1. BeMgS6Zn4 [Cm], +1% uniaxial strain along [100]: HSE06 average electron effective mass 0.24 m₀
2. COS [R3m]: optB88-vdW average electron effective mass 1.86 m₀
3. AgCrNaO4 [I-4]: r²SCAN average electron effective mass 1.35 m₀
4. O3S [P2_1/c]: r²SCAN+D4 average electron effective mass 0.79 m₀
5. C5Cl2BrI2N [P21/c]: r²SCAN+D3(BJ) (remark: doubtful) average electron effective mass 1.03 m₀
6. C10H14O4Pt [P-1], at 1.5 GPa: MVS average electron effective mass 2.24 m₀
7. F6Rb3Sb [R3]: HSE06 average electron effective mass 1.79 m₀
8. GeO3Zn [P2_1/m]: r²SCAN+D3(BJ) average electron effective mass 0.31 m₀
9. KInI3 [R-3]: PBEsol average electron effective mass 0.31 m₀
10. Ba4O10Zr3 [I4/mmm]: GAM average electron effective mass 0.57 m₀
11. Ag2AlH5 [P4/mmm]: HSE06 average electron effective mass 0.47 m₀
12. N-Nb2O5: HSE06 average electron effective mass 0.66 m₀; vs experimental value: Nb2O5 (phase not stated): electron mass = 3 m_e (density-of-states)